Simulation summary

Task: estimate the LAK on r2SCAN geometries result for an In atom (bonded to 5 O at 2.07 to 2.39 Å) in a-InGaZnO4 at a low density of 5.53 g/cm³ (non-defective cell, melt-quench realization 5) (remark: such values missed their lab check, which had only other elements; a learned potential made the glass; the sign means little, as η is near 1).
Answer: ¹¹⁵In NQCC (C_Q) 187 MHz

Q: What does HSE06 on r2SCAN geometries give for an In atom (bonded to 7 O; to 6 O without the defect; 2.94 Å from the defect) at interstitial H (charge -1; as a hydroxyl; nearest metals Ga at 2.3 Å, In at 2.5 Å, In at 2.7 Å, In at 2.7 Å and In at 2.9 Å) in amorphous indium-gallium oxide (1:1 In:Ga) (remark: such values missed their lab check, which had only other elements; a learned potential made the glass; metals trap two of the electrons, and in HSE06 such forms are almost never as stable as charge +1)?
A: The ¹¹⁵In NQCC (C_Q) is 250 MHz.

Q: What does r²SCAN give for an In atom (bonded to 5 O; 3.21 Å from the defect) at interstitial H (charge -1; as H on metal; nearest metals Zn at 1.7 Å, In at 2.0 Å, Ga at 2.5 Å, Zn at 3.0 Å and In at 3.1 Å) in amorphous In-Ga-Zn-O (In:Ga:Zn = 4:2:3) (remark: such values missed their lab check, which had only other elements; a learned potential made the glass; usually not the lowest form at this charge; includes a lasting rearrangement of the glass)?
A: The ¹¹⁵In NQCC (C_Q) is 273 MHz and the ηQ is 0.48.

Q: What does r²SCAN give for an In atom (neighbours O at 2.12, 2.16, 2.21, 2.41, 2.50 and 2.55 Å; H at 1.92 Å; nearest metal Ga at 2.97 Å; 1.92 Å from the defect) at interstitial H (charge -1; as H on metal; nearest metals In at 1.9 Å, In at 2.0 Å, Ga at 2.8 Å, Ga at 3.0 Å and In at 3.3 Å) in amorphous In-Ga-Zn-O (In:Ga:Zn = 2:2:1) (remark: such values missed their lab check, which had only other elements; a learned potential made the glass; usually not the lowest form at this charge)?
A: The ¹¹⁵In NQCC (C_Q) is 306 MHz and the ηQ is 0.12.

Q: What does r²SCAN give for an In atom (bonded to 5 O; 2.62 Å from the defect) at interstitial H (charge -1; as a hydroxyl; nearest metals In at 2.5 Å, In at 2.5 Å, In at 2.6 Å, In at 2.8 Å and In at 2.8 Å) in am-In2O3 (remark: such values missed their lab check, which had only other elements; a learned potential made the glass; it may ionize in a larger cell; metals trap two of the electrons, and in HSE06 such forms are almost never as stable as charge +1; includes a lasting rearrangement of the glass)?
A: The ¹¹⁵In NQCC (C_Q) is -222 MHz and the ηQ is 0.33.

Task: estimate the r²SCAN result for an In atom (bonded to 6 O; 3.84 Å from the defect) at an O vacancy holding one H (charge -1; as H on metal; the missing O was bonded to 1 Ga and 2 Zn; nearest metals In at 1.6 Å, In at 1.8 Å, Zn at 1.9 Å, Zn at 3.5 Å and In at 3.6 Å) in amorphous In-Ga-Zn oxide (In:Ga:Zn = 5:1:3) (remark: such values missed their lab check, which had only other elements; a learned potential made the glass; it may ionize in a larger cell; metals trap two of the electrons, and in HSE06 such forms are almost never as stable as charge +1).
Answer: ¹¹⁵In NQCC (C_Q) -203 MHz and ηQ 0.42

Task: estimate the LAK on r2SCAN geometries result for an In atom (bonded to 6 O; 2.81 Å from the defect) at interstitial H (charge +1; as a hydroxyl; nearest metals In at 2.6 Å, In at 2.7 Å, In at 2.8 Å, Ga at 3.0 Å and In at 3.2 Å) in amorphous In-Ga-Zn-O (In:Ga:Zn = 10:1:1) (remark: such values missed their lab check, which had only other elements; a learned potential made the glass).
Answer: ¹¹⁵In NQCC (C_Q) -133 MHz

Q: What does HSE06 on r2SCAN geometries give for an In atom (bonded to 5 O; 2.80 Å from the defect) at an O vacancy holding one H (charge -1; as H on metal; the missing O was bonded to 2 In and 1 Ga; nearest metals Ga at 1.5 Å, In at 1.7 Å, In at 2.3 Å, Ga at 3.8 Å and In at 3.9 Å) in amorphous In-Ga-Zn-O (In:Ga:Zn = 2:1:1) (remark: such values missed their lab check, which had only other elements; a learned potential made the glass; metals trap two of the electrons, and in HSE06 such forms are almost never as stable as charge +1)?
A: The ¹¹⁵In NQCC (C_Q) is -366 MHz.

Q: What does HSE06 on r2SCAN geometries give for an In atom (bonded to 6 O; 3.08 Å from the defect) at interstitial H (charge -1; as H on metal; nearest metals In at 2.0 Å, In at 2.1 Å, Zn at 2.4 Å, Zn at 2.6 Å and Zn at 2.7 Å) in amorphous indium-zinc oxide (1:3 In:Zn) (remark: such values missed their lab check, which had only other elements; a learned potential made the glass; usually not the lowest form at this charge)?
A: The ¹¹⁵In NQCC (C_Q) is -71 MHz.

Task: estimate the HSE06 on r2SCAN geometries result for an In atom (bonded to 6 O; 3.47 Å from the defect) at interstitial H (charge -1; as H on metal; nearest metals Zn at 1.8 Å, In at 1.8 Å, Ga at 2.3 Å, Zn at 2.6 Å and In at 3.5 Å) in amorphous In-Ga-Zn-O (In:Ga:Zn = 3:1:2) (remark: such values missed their lab check, which had only other elements; a learned potential made the glass; usually not the lowest form at this charge).
Answer: ¹¹⁵In NQCC (C_Q) 231 MHz

Task: estimate the HSE06 on r2SCAN geometries result for an In atom (bonded to 6 O at 2.07 to 2.50 Å) in amorphous In-Ga-Zn-O (In:Ga:Zn = 4:1:1) (non-defective cell, melt-quench realization 2) (remark: such values missed their lab check, which had only other elements; a learned potential made the glass).
Answer: ¹¹⁵In NQCC (C_Q) 192 MHz